Simulation summary

Q: What does scalar-relativistic r²SCAN give for an isolated pair of neutral Li and Os atoms (lowest electronic state found, classical scattering by the repulsive part of the potential, Os striking Li at rest, by laboratory energy) (remark: not checked against measurements)?
A: The nuclear stopping power per unit atomic number density at 2841 eV is 398 eV Å², the nuclear stopping power per unit atomic number density at 8523 eV is 660 eV Å², the nuclear stopping power per unit atomic number density at 28411 eV is 1010 eV Å² and the nuclear stopping power per unit atomic number density at 85232 eV is 1290 eV Å².

Task: estimate the r²SCAN result for an In atom (neighbours O at 2.05, 2.06 and 2.11 Å; nearest metal In at 3.09 Å; 2.18 Å from the defect) at an O vacancy (charge +1; the missing O was bonded to 4 In; nearest metals In at 2.1 Å, In at 2.2 Å, In at 2.3 Å, In at 2.7 Å and Ga at 3.6 Å) in indium gallium oxide (amorphous, 2 In per 1 Ga) (remark: a learned potential made the glass; this form is never the stable one in HSE06).
Answer: integrated s spin density within the atom's PAW sphere 0.037 electrons, p spin population ρp inside the atom's PAW sphere 0.043 electrons and d component of the site-projected spin magnetisation (PAW sphere) 0.015 electrons

Q: What does a collision-limit estimate on ωB97M(2)//PBE0-D3(BJ) give for the gas-phase reaction [Sn(OEt)4]2 → 2 Sn(OEt)4 (remark: not checked against measurements)?
A: The upper limit of log10 k∞ (k∞ in s⁻¹) at 200 °C is 4.5, the upper limit of log10 k∞ (k∞ in s⁻¹) at 300 °C is 7.4 and the upper limit of log10 k∞ (k∞ in s⁻¹) at 400 °C is 9.3.

Task: estimate the PBE0-D3(BJ)//ωB97X-D3(BJ) result for the reaction RuI2(CO)2(g) + e⁻ → RuI2(CO)⁻(g) + CO(g) (remark: not checked against measurements).
Answer: thermochemical threshold Eth(0 K) -1.28 eV

Q: What does r²SCAN+rVV10 give for a (111)-oriented SrTiO3/BaTiO3 perovskite superlattice (layers 1 and 3 cation planes thick, unstressed R3m cell, pseudo-cubic axes ordered a ≤ b ≤ c) (remark: not checked against measurements; omits the quantum motion that keeps real SrTiO3 non-polar)?
A: The mean Ti polar displacement along the a axis is 0.092 Å, the avg. Ti polar shift ∥ b is 0.092 Å and the avg. Ti polar shift ∥ c is 0.092 Å.

Q: What does r²SCAN on HSE06 geometries give for a vacancy–carbon defect pair (VSi–CSi) in α-quartz silicon(IV) oxide (charge -3, spin 1/2, about C1 symmetry, nucleus: Si with 4 O at 1.60 to 1.64 Å, 1.6 Å from the atom with the most spin) (remark: HSE06, which gave the structure, may spread the hole too far)?
A: The Voronoi atomic spin population ρ is 0.004 electrons.

Q: What does optB88-vdW//rev-vdW-DF2 give for the reaction Ru(acac)2(CO)2* → Ru(acac)(CO)2* + acac* on Ru(0001) precovered with 1.3 acac per nm² (1.59 nm² cell, acac: acetylacetonate) (remark: the same calculation in rev-vdW-DF2 missed its lab check on clean surfaces' barriers; the barrier may be too high, as the path starts above the reactants' lowest state; the saddle is mainly another motion than the bond's breaking; the clean surface's value is doubtful)?
A: The transition-state energy relative to that on the clean surface, both referenced to the gas phase is 0.28 eV.

Task: estimate the r²SCAN on r²SCAN+rVV10 geometries result for a surface Si atom (bonded to 3 N, and to O of the adsorbate; 0.3 Å below the adsorbate-free surface's top heavy atom) beside reacted acetic acid (split into C2H3O (on N and Si) and OH (on Si)) on adsorbate-free β-Si3N4(0001) (surface concentration Γ = 0.67 nm⁻²) (remark: the surface is metastable, as it has a lower form; other products may be lower).
Answer: initial-state Bader charge of Si (no core hole) 3.08 e and Si Bader charge (core-hole state, incl. hole charge) 3.07 e

Q: What does LDA on r²SCAN+rVV10 geometries give for Pmn21-HfO2 (polar orthorhombic) as a freestanding (011) slab 8 cation layers thick (indices referred to a 3.4 × 5.1 × 3.8 Å cell, clean surfaces, faces labeled by the as-cut polarization) (remark: not checked against measurements; the film left that phase as it relaxed, and what it became depends on the search; the phase may yet survive in DFT; a lower form may have been missed)?
A: The surface excess energy per unit area relative to the parent crystal, averaged over both sides is 0.964 J m⁻², the relative energy ΔE referenced to monoclinic P21/c bulk is 264.4 meV per cation and the vacuum level step across the film (positive-polarization side minus negative-polarization side) is 0.00 eV.

Q: What does HSE06-D3//r²SCAN+rVV10 give for RuCp2 adsorbed on 4H-SiC(0001), with one H on each top Si atom (undissociated, 1.02 molecules/nm²) (remark: not checked against measurements)?
A: The E_ads (negative for stable adsorption) is -0.51 eV.

Task: estimate the optB88-vdW//r²SCAN+rVV10 result for the reaction Mo(NtBu)2(NMe2)2 → Mo(NtBu)2(NMe2)* + NMe2* (Mo(NtBu)2(NMe2)2 = bis(tert-butylimido)bis(dimethylamido)molybdenum) at a full inhibitor layer of ethanol (bound by EtOH → C2H5O* + ½ H2; 5.9 per nm²) on Mo (110), bare (cell footprint 1.54 nm²) (remark: not checked against measurements; an unconfirmed saddle; its electronic state is in doubt; the inhibitors move aside, over an unknown barrier).
Answer: saddle-point energy relative to the isolated reactants 2.26 eV, ΔE‡ (from the adsorbed state) 3.24 eV and ETS(inhibited) − ETS(uninhibited), each at its best site 6.28 eV

Task: estimate the r²SCAN-D4//ωB97X-D3(BJ) result for gaseous RuF3⁻ (quintet, anion of: ruthenium trifluoride).
Answer: electronic energy difference (triplet minus quintet) 0.19 eV